Calculated properties

a-Si$_3$N$_4$ with an areal density of 4.3 per nm² for NH$_2$ and 4.3 per nm² for NH, reaction CCTBA → Co2(CO)5(C6H10)* + CO (CCTBA = dicobalt hexacarbonyl tert-butylacetylene), slab cell with a surface area of 1.16 nm² by r2SCAN+rVV10 (remark: this method missed its lab check on barriers; a lower, reacted state exists; its edge-sharing tetrahedra may be unusually reactive; one patch of a glass that a learned potential made; the adsorbed and transition states count from slightly different forms of the surface; the reference surface relaxed to a lower form; the slab has a lower form) => E$_a$ from the adsorbed state 1.49 eV
clean (100) surface of TiN, reaction SiMe2(nOct)(NMe2) → C12H28NSi* + H* (by C-H scission, with the H going to the surface's N; SiMe2(nOct)(NMe2) = (dimethylamino)dimethyl(octyl)silane), slab cell with a surface area of 1.78 nm² by optB88-vdW//r2SCAN+rVV10 (remark: not checked against measurements) => energy change of reaction from isolated reactants to adsorbed products -0.74 eV
a-HfO$_2$ with a surface OH coverage of 6.7 per nm², reaction O-[C3H9Si]* + Hf(OiPr)4 → O-Hf(OiPr)3* + [C3H9Si]OiPr (Hf(OiPr)4 = tetraisopropoxohafnium) at a full inhibitor layer of (dimethylamino)trimethylsilane (bound by SiMe3(NMe2) + H* → SiC3H9* + C2H7N; 2.5 per nm²), 10 Pa gas pressure, 1.19 nm² cell by transition-state theory on r2SCAN+rVV10 (remark: not checked against measurements; crowded by its periodic images; one patch of a glass that a learned potential made; with estimated vibrations) => log10 of the site-normalised net rate (s⁻¹) at 150 °C, parallel reactions not considered -9.9, log10 of the site-normalised net rate (s⁻¹) at 250 °C, parallel reactions not considered -9.5, log10 of the site-normalised net rate (s⁻¹) at 350 °C, parallel reactions not considered -9.2
clean W(110) surface, reaction [C4H9S]* + SiH(NMe2)3 → NMe2* + [C4H9S]SiH(NMe2)2 (SiH(NMe2)3 = tris(dimethylamino)silane) at a full inhibitor layer of butanethiol (bound by BuSH → C4H9S* + ½ H2; 6.1 per nm²), 10 Pa gas pressure, 1.48 nm² cell by transition-state theory on r2SCAN+rVV10 (remark: not checked against measurements; from a constrained structure, not a true saddle; with estimated vibrations) => lg(A/s⁻¹) for the forward reaction of the adsorbed reactant, T = 250 °C 10.3, log10 of the rate constant from the adsorbed state in s⁻¹ at 250 °C -84.3
clean Rh(111) surface, RuO4 adsorbed, slab cell with a surface area of 0.99 nm² by transition-state theory on rev-vdW-DF2//r2SCAN+rVV10 (remark: this method missed its lab check on desorption; a bond of the adsorbed molecule is much longer than in the gas; its electronic state is in doubt; r2SCAN+rVV10's magnetism here may be an artefact) => Arrhenius desorption activation energy of the intact molecule at 250 °C 2.72 eV, lg(k$_{des}$/s⁻¹), molecular desorption, T = 150 °C -15.3, lg(k$_{des}$/s⁻¹), molecular desorption, T = 250 °C -9.1, lg(k$_{des}$/s⁻¹), molecular desorption, T = 350 °C -4.9, lg(k$_{des}$/s⁻¹), molecular desorption, T = 450 °C -1.9
clean Ru(0001) surface, reaction Hf(MeCp)2Me2 → Hf(MeCp)Me2* + MeCp* (Hf(MeCp)2Me2 = dimethylbis(methylcyclopentadienyl)hafnium) at a full inhibitor layer of butanethiol (bound by BuSH → C4H9S* + ½ H2; 5.7 per nm²), less one molecule per cell,, 10 Pa gas pressure, 1.57 nm² cell by transition-state theory on optB88-vdW//r2SCAN+rVV10 (remark: not checked against measurements; from a constrained structure, not a true saddle; with estimated vibrations) => log10 of the rate constant from the adsorbed state in s⁻¹ at 250 °C -43.4
disordered RuO$_2$ on Ru(0001) with an OH density of 3.8 nm⁻² (ruthenium native-oxide model), reaction HfCp(OMe)3 → Hf(C5H5)(OMe)2* + OMe* (HfCp(OMe)3 = (cyclopentadienyl)trimethoxohafnium), slab cell with a surface area of 1.57 nm² by r2SCAN+rVV10 (remark: one patch of a glass that a learned potential made; the saddle may be that of another motion) => Hf–O separation at the saddle point for the bond that breaks 3.52 Å, TS imaginary frequency (lower bound) 35 1/cm
bare Co(0001), reaction HfCp2Cl2 → Hf(C5H5)2Cl* + Cl* (HfCp2Cl2 = dichlorobis(cyclopentadienyl)hafnium), 0.84 nm² cell by rev-vdW-DF2//r2SCAN+rVV10 (remark: r2SCAN+rVV10 missed its lab check on barriers; a higher saddle may lie on the way; crowded by its periodic images) => ΔE$_{TS}$ (vs. separated reactants) -1.59 eV